DFT results

r2SCAN ΔSCF predicts that the oxygen-hydrogen pair (O(i)–H(i)) in diamond cubic Si (charge -1, atom: Si with 1 H at 1.63 Å, 1 O at 1.68 Å and 3 Si at 2.33 Å, 1.6 Å from the defect) (remark: such values missed their lab check; one k-point can split like atoms by about 0.3 eV; the frozen core may make Si's shifts 10 to 20% too large; it gave Si-H's shift the wrong sign) has a core-level Si 2p binding-energy shift (relative to the perfect crystal) of -0.35 eV.